Calculated properties

Ir1 Mo2 (Fm-3m, no. 225) | PBE | formation energy 0.5 eV/atom
Au3 Pd3 Sn2 (R-3m, no. 166) | MACE-MPA-0 (machine-learned potential) | formation energy -0.3 eV/atom
AgCu2In (P3m1) | PBEsol | formation energy 0.2 eV/atom
In2PSb (P4/mmm) | LDA | formation energy 0.1 eV/atom